Simulation summary

[r2SCAN] amorphous In-Zn oxide (In:Zn = 2:1), O atom (bonded to 3 In and 1 Zn; 3.21 Å from the defect) at an O vacancy holding two H (charge 0; as two H on metals; the missing O was bonded to 4 In; nearest metals In at 2.1 Å, In at 2.3 Å, In at 2.4 Å, In at 2.8 Å and Zn at 3.7 Å) (remark: not checked against measurements; a learned potential made the glass; with the core hole its sign may differ): initial-state O 1s binding energy relative to the average for oxygen in the defect-free film = -0.21 eV, initial-state oxygen 1s core-electron binding energy minus that of the same atom without the defect = -0.04 eV
[r2SCAN] ZrSi2 [Cmcm], Li impurity, rich limits set by the pure elements or spontaneous vacancies, ignoring other compounds (remark: this method missed its lab check): activation energy for Si-vacancy-mediated diffusion at equilibrium under Zr-rich conditions, referenced to the most stable site = 1.44 eV, equilibrium activation energy for diffusion by the Si vacancy mechanism, relative to its most stable site (Si-rich limit) = 2.23 eV
[LAK on r2SCAN geometries] amorphous oxide of In and Ga in the atomic ratio 1:1, O atom (neighbours Ga at 1.82 Å (which has 5 O), In at 2.19 Å (5 O), In at 2.23 Å (6 O), In at 2.58 Å (7 O); 2.36 Å from the defect) at an O vacancy with one H 2.4 Å away (charge -1; as H on metal; the missing O was bonded to 1 In and 2 Ga; the metals nearest to the vacant site are Ga at 1.3 Å, In at 1.9 Å, Ga at 2.2 Å, Ga at 3.6 Å and In at 3.6 Å) (remark: such values missed their lab check; a learned potential made the glass; metals trap two of the electrons, and in HSE06 such forms are almost never as stable as charge +1): NQCC C_Q for ¹⁷O = 2.20 MHz, asymmetry parameter η of the electric field gradient tensor = 0.49
[r2SCAN] In_Si near the a-SiO2/a-InGaZnO4 interface, 0.3 Å into the amorphous SiO2 from interface 2, at a site bonded to 4 O, Fermi level at the VBM of amorphous InGaZnO4, against tetragonal In and Si (remark: one site in one model; not checked against measurements): defect formation energy E_f for q = 0 = 6.10 eV, defect formation energy E_f for q = -1 = 6.20 eV
[PBEsol] clean Si(111)-2 × 2 bearing adatoms, band of the Si-Ge stretch of GeH3 bonded to Si (mixed with the motion of the slab's own bonds; 2 modes per cell) at the reacting site after the step Ge2H6(g) → GeH3* + GeH3* (at an adatom and the nearest rest atom (bare Si and bare Si)), 1.5 nm² cell (remark: not checked against measurements; the product may have lower forms; less sure, as it couples to atoms that were held): per-cell infrared absorption intensity for light polarized normal to the surface = 3.8 km/mol
[r2SCAN] zinc-blende BN, Gd replacing B: net atomic charge of Gd from Bader analysis, defect charge state 0 = 1.78 e
[r2SCAN+rVV10] α-cristobalite SiO2(101) surface with 4.9 single silanol groups/nm², reaction O-W(NtBu)2(NMe2)* + H2S → O-W(NtBu)2(SH)* + HNMe2 (co-reactant's ligand exchange; following O-H* + W(NtBu)2(NMe2)2 → O-W(NtBu)2(NMe2)* + HNMe2; the grafted W is bonded to one O of the surface), 1.63 nm² cell: final-state W–S bond length (new bond) = 2.33 Å
[r2SCAN+rVV10] amorphous InGaZnO4 surface carrying 6.9 × 10¹⁴ OH/cm², band of the Ga-O stretch of OH bonded to two Ga (the higher in wavenumber of 2 such; one mode per cell) at the reacting site after the step O-GaMe2* + H2O → O-GaMe(OH)* + CH4 (earlier: GaMe3 binds at O-H and loses Me as CH4), 1.2 nm² cell (remark: such values missed their lab check in r2SCAN+rVV10; one small patch, and a learned potential made the glass; the product may have lower forms): wave number (harmonic) = 500 cm-1, harmonic wavenumber ν̃ of the deuterated analogue (D instead of H) = 475 cm-1
[r2SCAN] N on O's site near the interface of amorphous HfO2 on amorphous InGaZn4O7, 0.7 Å into the amorphous HfO2 from interface 2, at a site bonded to 3 Hf (remark: one site in one model; the defect moves or rebonds away from this site; includes a wider rearrangement of the stack; not converged with the cell's size; its depth differs with its charge; the same calculation in HSE06 missed its lab check): spacing of the (q/q−1) and (q+1/q) charge transition levels, U_eff = ε(q/q−1) − ε(q+1/q), at q = +4 = 0.68 eV, spacing of the (q/q−1) and (q+1/q) charge transition levels, U_eff = ε(q/q−1) − ε(q+1/q), at q = +3 = -0.37 eV
[r2SCAN with half a core hole] amorphous In-Ga oxide (In:Ga = 1:2), O atom (neighbours Ga at 1.97 Å (which has 5 O), In at 2.15 Å (5 O), Ga at 2.15 Å (6 O), In at 2.28 Å (6 O)), defect-free, quenched sample 1, 1 eV broadening, energy scale calibrated to ZnO's measured peak (remark: such values missed their lab check; a learned potential made the glass): O K-edge absorption onset at a cross section of 0.25 Mb = 532.11 eV, absorption-weighted mean photon energy ⟨E⟩ at the O K edge from 528 to 548 eV = 538.43 eV, photon energy of the 1st of 4 absorption maxima at the oxygen K edge = 534.4 eV, O K-edge absorption peak energy (2nd of 4 peaks) = 536.5 eV, E_peak (O K-edge absorption, peak 3 of 4) = 539.1 eV, photon energy of the 4th of 4 absorption maxima at the oxygen K edge = 542.3 eV
[rev-vdW-DF2] the reaction BHF2* → BHF* + F* on Pt(111) (remark: not checked against measurements): surface reaction energy ΔE, each adsorbate in its own cell = 1.25 eV
[r2SCAN] Ge on Ga's site with added H near the interface of Si3N4 on the polar faces of GaN, 3.2 Å into the GaN from interface 1, the Ga face, (0001), of GaN against Si3N4 (remark: one site in one model; not checked against measurements): hydrogen binding energy (> 0 if bound) relative to the interstitial 4.9 Å within GaN, EF at the CBM of GaN = 0.38 eV
[rev-vdW-DF2] surface reaction cyclo[C(CH2CH3)CH(O)CHCHCH](ads) → cyclo[C(CHCH3)CH(O)CHCHCH](ads) + H(ads) on Rh(100): r(C···H) of the scissile bond in the transition structure = 1.39 Å, magnitude of the TS imaginary frequency with the slab atoms held fixed = 385 cm-1, net Bader charge of the adsorbate at the transition state = -0.49 e, ZPE(TS) − ZPE(reactant state) = -0.14 eV
[r2SCAN] a-In–Ga–Zn–O with cation ratio In:Ga:Zn = 1:4:1, O atom (bonded to 3 Ga; 2.73 Å from the defect) at an O vacancy (charge +2; the missing O was bonded to 2 Ga and 1 Zn; nearest metals Ga at 1.9 Å, Zn at 2.1 Å, Ga at 2.6 Å, Ga at 3.4 Å and Ga at 3.4 Å) (remark: not checked against measurements; a learned potential made the glass; includes a lasting rearrangement of the glass; without the cell's charged background, about 0.2 eV higher per unit of positive charge; with the core hole its sign may differ): initial-state O 1s binding energy relative to the average for oxygen in the defect-free film = 0.17 eV, initial-state oxygen 1s core-electron binding energy minus that of the same atom without the defect = 0.04 eV
[HSE06 ΔSCF on r2SCAN+rVV10 geometries] bare zinc-blende ZnS(110), O atom (bonded to H and C; donating an H bond to O) of intact adsorbed acetylacetone (enol), coverage 0.82 per nm² (remark: not checked against measurements): O 1s CLS relative to the O bonded to H and C in gas-phase acetylacetone (Hacac) = 0.58 eV
[r2SCAN+rVV10] amorphous La2Si2O7, one Ne atom, at one cell's bottleneck, in a ring of 4 La and 4 O atoms, centred 1.61 Å from the nearest atom of the undisturbed glass, closest contact Ne to O 2.23 Å, at the transition state (remark: a learned potential made the glass; bonds of the glass change): Bader charge on Ne = -0.04 e, largest single-atom displacement of the glass network = 0.82 Å, glass strain energy = 0.71 eV
[binary-encounter-Bethe (BEB) theory on G0W0 levels//ωB97X-D3(BJ)] gaseous SiMeBr2, name: dibromo(methyl)silicon (remark: not checked against measurements): position of the maximum in the electron ionisation cross-section = 61 eV
[HISS] F on O's site in amorphous In-Ga-Zn oxide (In:Ga:Zn = 3:1:1), at an O site originally bonded to Zn at 1.91 Å, In at 2.02 Å, In at 2.03 Å (remark: a learned potential made the glass; not checked against measurements; one site in one model): Fermi level, counted upwards from the conduction band minimum, at which the ion takes two electrons and parts into a neutral O vacancy and a distant ion (charge +1) = 0.02 eV
[r2SCAN ΔSCF on r2SCAN+rVV10 geometries] β-Si3N4(0001) with 6.0 NH2 and 6.0 NH per nm², surface N atom (bonded to H and Si, and to B of the adsorbate; donating an H bond to N; level with the adsorbate-free surface's top heavy atom) beside the adsorbed product of the step N-BCl2* + N2H4 → N-BCl(NHNH2)* + HCl (earlier: BCl3 binds at N-H and loses Cl as HCl), coverage 0.67 per nm² (remark: its lab check passed, but had no case like this; the product may have lower forms): N 1s binding energy (referenced to the vacuum level of the adsorbate-free surface, calibrated to one measured line) = 401.57 eV, ΔEB(N 1s) relative to the substrate line = 1.15 eV, initial-state contribution to the N 1s core-level shift relative to the substrate peak = 0.63 eV, ΔBE_final(N 1s) vs. substrate peak = 0.52 eV
[PBE0-D3(BJ)//ωB97X-D3(BJ)] encounter complex of the gas-phase protolysis RuOF4 + HN(CH3)2 → RuO(N(CH3)2)F3 + HF, singlet (remark: not checked against measurements): enthalpy relative to the separated reactants at 298 K = -120.3 kJ/mol
[r2SCAN+rVV10//rev-vdW-DF2] solid Os(C11H17)(C7H5F6) (C11H17 has SMILES CCc1c(C)c(C)[c-](C)c1C, C7H5F6 has SMILES C=C(C=C([CH2-])C(F)(F)F)C(F)(F)F), molecular crystal, space group P21, 2 formula units per primitive cell, hypothetical packing copied from the Ru analogue (remark: the same calculation in rev-vdW-DF2 missed its lab check on differences between like compounds): static sublimation energy without vibrational contributions = 124.0 kJ/mol, enthalpy of sublimation at 298 K, estimated as the static sublimation energy minus 2RT = 119.0 kJ/mol
[PBEsol on HSE06 geometries] bixbyite In2O3 [Ia-3], complex formed by Hf replacing In and a F interstitial, charge +1, spin 1/2, on the In site with 6 O at a mean 2.19 Å, about C1 symmetry, nucleus: F with 1 Hf at 2.07 Å, 1 In at 2.17 Å and 1 O at 2.23 Å, part of the defect, 2.23 Å from the atom with the most spin (remark: a lower, rearranged state exists; in a test radical the isotropic part was over 25% off the all-electron value): ¹⁹F isotropic hyperfine interaction A_iso = 73.3 MHz, ¹⁹F dipolar hyperfine coupling T (A∥ = A_iso + 2T) = 170 MHz
[r2SCAN+rVV10] Mo(CO)6 adsorption on GaN(0001) covered by OH on 0.75 and H2O on 0.25 of the top Ga atoms, coverage 0.95 per nm², intact (remark: not checked against measurements; the slab has an unscreened polarization field; the surface is metastable, as it has a lower form): adsorption energy (negative if bound) = -0.44 eV
[optB88-vdW//rev-vdW-DF2] SiH2I2* → SiH2I* + I* on the Si-terminated CoSi2(111) surface with 3.4 acac/nm² preadsorbed, 1.49 nm² cell, acac: acetylacetonate (remark: the same calculation in rev-vdW-DF2 missed its lab check on clean surfaces' barriers; the surface itself rearranges; the layer rearranges into a lower form than its reference; the layer has a lower arrangement that the search missed; counts from the reactant's rearranged layer; the top may be too high, as its layer is in a higher form than the reactant's; the barrier may be too low, as DFT didn't follow the whole path; a lower path may have been missed): activation energy from the adsorbed reactant = 0.36 eV